DFT results

[DFT-r2SCAN] CoSi2 [Fm-3m, cubic], neutral Si vacancy, rich limits from the elemental reference phases or the onset of spontaneous vacancy formation, neglecting secondary compound phases (remark: not checked against measurements): E_f (Co-rich) = 1.73 eV, E_f (Si-rich) = 2.34 eV
[RPBE//rev-vdW-DF2] CH3C(C)NH* dissociation into CH3CNH* and C* on Rh(111) (remark: not checked against measurements): reaction energy with each species adsorbed separately = 0.20 eV
[PBEsol ΔSCF on r²SCAN+rVV10 geometries] β-Si3N4 (0001) with surface densities of 6.0 nm⁻² for NH2 and 6.0 nm⁻² for NH, C atom (in C6H16HfN2; bonded to 3 H and C; one of 2 alike) of the adsorbed product of the step N-H* + N-Hf(NEtMe)3* → (N)2Hf(NEtMe)2* + HNEtMe (earlier: Hf(NEtMe)4 binds at N-H and loses NEtMe as HNEtMe), at a coverage of 0.67/nm² (remark: its lab check passed, but had no case like this; the product may have lower forms): C 1s binding energy (referenced to the vacuum level of the adsorbate-free surface, calibrated to one measured line) = 288.92 eV
[PBEsol on r²SCAN geometries] GaAs [F-43m], intrinsic stacking fault on (111), with 2×10²⁰ free holes per cm³ (remark: not checked against measurements): planar fault energy = 48.0 mJ/m²
[HSE06 on r²SCAN geometries (VASP)] CSi [F-43m, cubic], C_Si at the (111) intrinsic stacking fault, charge state 0 (remark: not checked against measurements): ΔE_seg (site adjacent to the fault plane, nearest position, negative = segregation favored) = 0.015 eV, ΔE_seg (most favorable site near the fault, negative = segregation favored) = -0.015 eV
[PBE0-D3(BJ)//ωB97X-D3(BJ)] protonolysis reaction TiCl4 + HN(CH3)2 → Ti(N(CH3)2)Cl3 + HCl in the gas phase (remark: the same calculation in ωB97M-V missed its lab check on transition metals' reaction enthalpies): ΔHr(T = 298 K) = 27.4 kJ mol⁻¹
[RPBE//rev-vdW-DF2] dissociation of adsorbed COOH into adsorbed CO2 and H on W(110): forward barrier Ea,fwd, referenced to the adsorbed reactant = 0.86 eV
[harmonic transition-state theory on optB88-vdW//rev-vdW-DF2] Al(N(CH3)2)I* and I* formation from Al(N(CH3)2)I2* on the Al3Sc(111) surface terminated by aluminum and scandium (remark: the same calculation in rev-vdW-DF2 missed its lab check on barriers): log10 k_fwd (s⁻¹) at 200 °C = 11.2, log10 k_fwd (s⁻¹) at 300 °C = 11.4, log10 k_fwd (s⁻¹) at 400 °C = 11.6, log10 of the site-normalized backward rate constant in s⁻¹ at unit coverages, 300 °C = 10.7, log10 of the reaction probability per incident gas molecule at 300 °C = 0.0
[r²SCAN-D4//ωB97X-D3(BJ)] the gas-phase dissociative electron attachment e⁻ + GaMe(NCO) → Ga(NCO) + CH3⁻ (remark: not checked against measurements): Eth (thermochemical, 0 K) = 1.07 eV
[r²SCAN+rVV10//rev-vdW-DF2] B–C bond cleavage (BC* → B* + C*) on the Al termination of Al3Ta(110) (remark: not checked against measurements): reaction energy with each species adsorbed separately = 1.71 eV
[ωB97M-V//ωB97X-D3(BJ)] vapor-phase conversion of TaF5 and SiH(CH3)3 into TaHF4 and SiF(CH3)3 by exchange of ligands: Eckart tunnelling correction κ for the highest-energy TS at 100 °C = 1, Eckart tunnelling correction κ for the highest-energy TS at 200 °C = 1, Eckart tunnelling correction κ for the highest-energy TS at 300 °C = 1, Eckart tunnelling correction κ for the highest-energy TS at 400 °C = 1
[DFT-r2SCAN] polar orthorhombic HfO2 [Pca21, orthorhombic], C substitutional on O complexed with a Si substitutional on Hf, minimum-energy configuration at every charge state (remark: not checked against measurements): minimum principal component of the elastic dipole tensor, charge state -2, Fermi level at the valence band maximum (positive for expansion) = -5.8 eV, intermediate principal value of the elastic dipole tensor (positive = expansive) for charge state -2, Fermi level at the VBM = 9.4 eV, largest principal value of the elastic dipole tensor in charge state -2 with the Fermi level at the VBM (positive for lattice expansion) = 16.5 eV
[optB88-vdW//r²SCAN+rVV10] amorphous TiO2 with 4.1 OH per 100 Å² of surface, 3-hexyne adsorbed, surface cell area 1.46 nm² (remark: not checked against measurements; one patch of a glass that a learned potential made): ΔE_ads for the molecularly adsorbed state (negative = stable) = -1.09 eV
[scalar-relativistic ωB97M-V] an isolated pair of neutral Si and W atoms, lowest electronic state found, relative to the separate atoms (remark: not checked against measurements): interatomic potential at 0.25 Å = 9688.4 eV, interatomic potential at 0.3 Å = 6156.7 eV, interatomic potential at 0.35 Å = 4118.3 eV, interatomic potential at 0.4 Å = 2864.2 eV, interatomic potential at 0.45 Å = 2040.4 eV, interatomic potential at 0.5 Å = 1471.5 eV
[DFT-PBEsol] substitutional Si on the Ni site at the Σ7(321)[-111] symmetric tilt grain boundary in CsCl-type NiAl, solute coverage of 1.09 nm⁻² (remark: not checked against measurements): ΔE_seg, most stable site, referenced to the like site in bulk NiAl (negative for binding) = -1.28 eV
[transition-state theory on r²SCAN+rVV10] amorphous Ta2O5 with 4.7 OH per nm², reaction [C5H7O2]* + MoCl5 → Cl* + [C5H7O2]MoCl4* at a full inhibitor layer of acetylacetone (enol) (bound by Hacac + OH* → C5H7O2* + H2O; 3.1 per nm²), less one molecule per cell,, 1.27 nm² cell, gas at 10 Pa (remark: not checked against measurements; one patch of a glass that a learned potential made; the slab has a lower form; with estimated vibrations): log10(ν / s⁻¹) of the reaction out of the adsorbed state at 400 °C = 13.2, decadic logarithm of the rate coefficient in s⁻¹ for reaction out of the adsorbed state at 400 °C = 2.3